DFT results

H/Si(100), coverage 5.1 H nm⁻², adsorbed on the clean p(2×2) buckled-dimer reconstruction, 1.18 nm² cell by r2SCAN+rVV10 (remark: from a provisional projection) → average H–Si ICOHP of added H bonded to 1 Si -6.10 eV, average covalent bond order ICOBI between H and Si for newly added H bonded to 1 Si 0.94